- P in place of one Si atom in the top plane of the Si/Ti-terminated C54-TiSi2(131) surface, a < b < c setting: RPBE on rescaled rev-vdW-DF2 geometries (remark: the same calculation in rev-vdW-DF2 missed its lab check on pure metals) substitution energy of P for Si (P referenced to gas-phase PH₃ minus 3/2 H₂, Si to solid Si) -0.73 eV, impurity segregation energy, E(this site) − E(same site type 4.6 Å deep) -0.48 eV
- As substituting for one Si atom 4.2 Å beneath the Ru/Si-terminated (110) surface of CsCl-type RuSi: rev-vdW-DF2 (remark: this method missed its lab check on pure metals) substitution energy of As for Si (As referenced to gas-phase AsH₃ minus 3/2 H₂, Si to solid Si) 0.57 eV